Simulation summary

KBaFeO₃ (Cmce); PBE+U; calculated E_CBM − E_VBM over the mesh k-points only (may exceed the true E_g, taken as 0 if below 0.1 eV): 3.19 eV
SrMg₂As₂ (P3̄m1), in the unit cell of CaMg₂As₂; GGA-PBE (remark: without LO-TO splitting); highest Γ-point phonon frequency: 282 cm-1
ordered Y₃In₀.₅Ga₀.₅N₄ (C2/m); PET-OMAD-S (machine-learned potential); enthalpy of formation: -1.38 eV atom⁻¹
KMnMo₂O₈ (C2/m); PBE+U; unit-cell parameter a: 9.966 Å; unit-cell parameter b: 5.758 Å; lattice parameter c: 7.355 Å; β (conventional cell): 92.40 deg